{"compound": "α-Sm", "space_group": "R-3m", "lab value": "ordered moment 0.1 μB (rhombohedral, for Sm)", "method": "RPBE", "remark": "4f moments left out", "spin moment of Sm [μB]": 0.00}